Task: estimate the r2SCAN+U result for Ra2TiReO6 [C2, no. 5].
Answer: density 9.62 g/cm³ and energy above competing phases 36 meV/atom